Calculated properties

crystal	system	method	remark	quadrupole coupling C_Q of ¹⁷O [MHz]	field-gradient asymmetry η
amorphous phase of InGaZnO4 (270 K/ps quench)	O atom (bonded to 1 In, 1 Ga and 2 Zn at 1.91 to 2.19 Å), defect-free, melt-quenched sample 2	r2SCAN meta-GGA	such values missed their lab check; a learned potential made the glass	-2.37	0.38